{"compound": "3C-SiC", "space_group": "F-43m", "system": "Sc on Si's site, in its lowest form at each charge", "method": "DD-r²SCAN", "remark": "not checked against measurements", "isotropic principal value of the elastic dipole (positive if it expands the crystal) (charge -1, Fermi level at the valence band top) [eV]": 14.9}
{"compound": "zinc-blende InP", "space_group": "F-43m", "system": "interstitial Ga, in the lowest form on its migration path", "method": "DFT-HSE06", "remark": "the same calculation in r2SCAN missed its lab check", "isotropic principal value of the elastic dipole (positive if it expands the crystal) (charge +3, Fermi level at the valence band top) [eV]": 11.3}
{"compound": "cubic gallium monophosphide", "system": "As atom occupying a Ga lattice site, ground-state structure at each charge state q", "method": "DFT-r2SCAN", "remark": "not checked against measurements", "isotropic principal value of the elastic dipole (positive if it expands the crystal) (charge +1, Fermi level at the valence band top) [eV]": 3.7}
{"compound": "zincblende gallium monoarsenide", "space_group": "No. 216", "system": "K at an interstitial site, in the lowest-energy configuration along its migration path", "method": "DFT-r2SCAN", "remark": "this method missed its lab check", "isotropic principal value of the elastic dipole (positive if it expands the crystal) (charge +1, Fermi level at the valence band top) [eV]": 14.1}